Computed values

* YbPtInGa (space group Pnma): r2SCAN density 11.31 g/cm³, cohesive energy 4.11 eV/atom, states at Fermi level 0.83 per eV per atom
* Y3Ru4Al12 (space group P63/mmc): r2SCAN volume 16.7 Å³ per atom
* Ca2AgIO6 (space group Pnnm): HSE06 volume 14.1 Å³ per atom
* Zr2O3Se (space group P21): r2SCAN calculated band gap 2.96 eV
* NaSbSe2 (space group P21/c): r2SCAN+rVV10 energy of formation -0.76 eV per atom
* K2CuNbOTe3 (space group P21/c): r2SCAN shear modulus 9 GPa, Young's modulus 23 GPa
* KB3C3N2 (space group P-6m2): r2SCAN energy of formation -0.62 eV per atom
* ThRu3 (space group Pmma): r2SCAN mean surface energy of the equilibrium shape 1.42 J/m², share of the equilibrium shape on its main form of face 49 %, flatness of the equilibrium shape 2.23, elongation of the equilibrium shape 1.01, sphericity of the equilibrium shape 0.82, formation energy of a 5 nm particle 0.069 eV per atom
* IrMoO6 (space group P21/c): r2SCAN net moment 0.00 μB per atom
* ScB3C3 (space group P-62m): r2SCAN energy of formation -0.36 eV per atom
* Y6Pt7Zn (space group R-3), (3-2-12) surface plane: r2SCAN surface energy 1.08 J/m²
* BaZrN2 (space group Pna21): r2SCAN volume 20.1 Å³ per atom